Calculations on the point defect W$_{Hf}$ in baddeleyite-type HfO$_{2}$ (charge -1, spin 3/2, about C1 symmetry, nucleus: Hf with 7 O at 2.02 to 2.26 Å, 3.35 Å from the atom with the most spin) with PBEsol on HSE06 geometries (remark: hardly checked against measurements for such a metal; the isotropic part lacks core polarization) yield an isotropic ¹⁷⁷Hf hyperfine coupling a of 6.07 MHz and an axial ¹⁷⁷Hf hyperfine coupling b (A∥ = a + 2b) of -0.30 MHz.